{"compound": "trigonal SrTiV2O8", "space_group": "P-3m1, no. 164", "system": "biaxially strained by +3.6% in the (11-20) plane", "method": "PBEsol", "remark": "doubtful", "reciprocal of the direction-averaged inverse hole effective mass [m₀]": 2.095}